Calculated properties

At the DFT (r2SCAN) level, Ba2PtGe3 in Fmmm, No. 69 shows an imaginary part of the interband dielectric function at 0.5 eV of 32, an imaginary part of the interband dielectric function at 0.75 eV of 26, an imaginary part of the interband dielectric function at 1 eV of 21, an imaginary part of the interband dielectric function at 1.25 eV of 19, an imaginary part of the interband dielectric function at 1.5 eV of 16 and an imaginary part of the interband dielectric function at 2 eV of 8.9.

According to DFT (r2SCAN), LaPt3Ge in I4mm, No. 107 has a La 5d projected DOS at the Fermi level (states/eV per La atom) of 0.62, a La 4f projected DOS at the Fermi level (states/eV per La atom) of 0.098, a Pt 5d projected DOS at the Fermi level (states/eV per Pt atom) of 0.28, a Ge 4s projected DOS at the Fermi level (states/eV per Ge atom) of 0.082 and a Ge 4p projected DOS at the Fermi level (states/eV per Ge atom) of 0.40.

At the DFT (r2SCAN) level, ScMoGa in Imma, No. 74 shows a reflectance at 450 nm of 53 %, a reflectance at 550 nm of 55 %, a reflectance at 633 nm of 53 % and a reflectance at 650 nm of 54 %.

At the r2SCAN shifted to the HSE06 gap level, Na4Sn4(C2O4)3F6 in P-1, No. 2 shows a refractive index n for 589 nm light polarised at 36° to the c axis of 1.67, a refractive index at 589 nm for light polarized at 48° to b of 1.76 and a refractive index at 589 nm for light polarized at 42° to b of 2.04.